DFT results

r2SCAN+U gives Na6MnO4 (P63mc) a compression modulus of 58 GPa.
DFT-r2SCAN gives Al4InPt3Y2 (P-4m2) (remark: metallic, and in good metals electrons carry most of the heat) a Pugh ratio (K/G) of 3.54, a longitudinal speed of sound of 4.42 km/s, a shear-wave speed c_s of 2.00 km/s, a mean acoustic wave velocity of 2.26 km/s, a θ_D of 251 K and an amorphous limit of the lattice thermal conductivity of 0.66 W/(m K).
DFT-r2SCAN gives LiEr2S2O8F3 (Pbcn) (remark: 4f levels left out) a calculated derivative of the smallest direct gap with respect to ln V of -3.90 eV and a bulk modulus B of 87.2 GPa.
r2SCAN+rVV10 gives ordered Ba0.75Sr0.25Cl2 (I4/mmm) a Cl NQCC (absolute value) of 1.79 MHz and a Cl NQR frequency ν_NQR (highest line) of 0.898 MHz.
r2SCAN+rVV10 gives C13H10N4O4 (P-1) a C 2p PDOS per atom integrated over occupied states of 2.7, a normalized first moment of the occupied C 2p projected density of states about the VBM of -5.03 eV, a H 1s PDOS per atom integrated over occupied states of 0.7, a normalized first moment of the occupied H 1s projected density of states about the VBM of -6.21 eV, an O 2p PDOS per atom integrated over occupied states of 4.4 and a normalized first moment of the occupied O 2p projected density of states about the VBM of -3.57 eV.
r2SCAN+U gives double perovskite ReFeMn2O6 a ΔH_f of -1.83 eV per atom.
DFT-r2SCAN predicts that BaMg3Zn (P21/m) (remark: elastically unstable) has a single-crystal elastic constant C44 of 17.7 GPa, a single-crystal elastic constant C55 of 8.9 GPa, a single-crystal elastic constant C66 of 3.5 GPa, a single-crystal elastic constant C15 of 1.3 GPa, a single-crystal elastic constant C25 of 1.6 GPa and a single-crystal elastic constant C35 of -1.1 GPa.
DFT-r2SCAN predicts that Mg8CoSn2 (C2/m) has a principal EFG component V_zz at the Co site of 2.02 ×10²¹ V/m², an EFG asymmetry parameter η at the Co site of 0.82, a Co NQCC (absolute value) of 20.5 MHz, a Co NQR frequency ν_NQR (highest line) of 4.07 MHz, a principal EFG component V_zz at the Sn site of -2.38 ×10²¹ V/m² and an EFG asymmetry parameter η at the Sn site of 0.34.
DFT-r2SCAN gives HP2-SiS2 a Si 3p PDOS per atom integrated over occupied states of 2.2, a S 3p PDOS per atom integrated over occupied states of 4.6 and a normalized first moment of the occupied S 3p projected density of states about the VBM of -2.24 eV.
DFT-r2SCAN predicts that Rh2IrZn (P4/mmm) has a Re ε_r at 633 nm wavelength of -13 and an optical dielectric constant (imaginary part, 633 nm) of 38.
r2SCAN+rVV10 gives UAgErS4 (Imma) a ΔH_f of -1.64 eV per atom.
r2SCAN+rVV10 predicts that ordered YSb0.5P0.5 (R-3m) has a Re ε_r at 633 nm wavelength of 6.7 and an optical dielectric constant (imaginary part, 633 nm) of 9.7.